Crystal, Space group, Case, Functional, Result
CoF2, P42/mnm, on the lattice of MnF2, PBEsol, lowest ω_opt(Γ) (< 0 if imaginary) 121.7 cm-1
L10 PtNi, P4/mmm, under 8 GPa, SevenNet-0 (machine-learned potential), lowest ω_opt(Γ) (< 0 if imaginary) 147.8 cm-1
In2 S1 Se1, R3m, +0.75% (0001) biaxial strain, optB88-vdW, lowest ω_opt(Γ) (< 0 if imaginary) 41.41 cm-1
hexagonal CrSi2, -, -, PBE, lowest ω_opt(Γ) (< 0 if imaginary) 203.3 cm-1
In1 O3 Sc1, P63/mmc, -, PBE, lowest ω_opt(Γ) (< 0 if imaginary) 68.82 cm-1; average high-frequency dielectric constant 4.676; orientationally averaged refractive index in the long-wavelength limit 2.163; optical birefringence (extraordinary minus ordinary) -0.017
2H-CuGaO2, P63/mmc, -, PBE, lowest ω_opt(Γ) (< 0 if imaginary) 44.30 cm-1
In4ScAlN6, P3m1, -, PET-OMat-S (machine-learned potential), lowest ω_opt(Γ) (< 0 if imaginary) 48.82 cm-1
Zr4Al2CN, P-3m1, -, PET-MAD-S 1.6 (machine-learned potential), lowest ω_opt(Γ) (< 0 if imaginary) 72.63 cm-1